DFT results

With r2SCAN+rVV10, we obtain for Hg2Br2ClF (Cm) a magnetic moment per atom of 0.0 μ_B/atom.
Calculations on half-Heusler LuNiBi (F-43m) with r2SCAN+rVV10 yield a magnetic moment per atom of 0.0 μ_B/atom.
Calculations on Nb incorporated on the W sublattice (Nb(W)) in potassium bismuth tungstate (KBiW2O8) (C2/c) with DFT (r2SCAN) yield an acceptor emission bandwidth at RT of 0.80 eV.
Calculations on PaRu3B (Pm-3m) with DFT (r2SCAN) yield a bulk modulus B_0 of 250 GPa.
Calculations on V_O3 (threefold site) adjacent to Mg in HfO2 with Δμ(O) = −3 eV with our DFT code (r2SCAN, Freysoldt) yield a thermal depth of the first trapped electron of 1.05 eV, an effective electron correlation energy U of 0.739 eV and a binding energy E_bind of 1.77 eV.
With VASP (PBEsol with hybrid band edges), we obtain for beryllium-doped GaAs with a dopant concentration of 10^19.25 cm⁻³, annealed at 550 °C after growth at 550 °C, an anion share of 0.75 and a hydrogen partial pressure of 10^−1 bar a log₁₀ of the valence-band hole concentration in cm⁻³ of 19.25, an acceptor transition level relative to the VBM of 0.0202 eV and a solute supersaturation Δμ of -0.122 eV.
Calculations on the (211) surface of Sr2Ir (I4/mcm) with DFT (PBE) yield a γ_surf of 0.4 J/m^2.
Calculations on LiTlCl4 (P2_1/c) with hybrid DFT (HSE06) yield a calculated lowest direct bandgap of 3.00 eV.